Calculations on Ga substituting for Zn (site 3 of 3) in Sr5Zn6 (C2/m) (1 in 18) with DFT-r2SCAN yield a substitution energy of -0.5 eV.

With DFT-HSE06, we obtain for the (110) SnCoMn2 surface (F-43m) (d_slab = 4.2 Å) a calculated E_gap of 0.0 eV.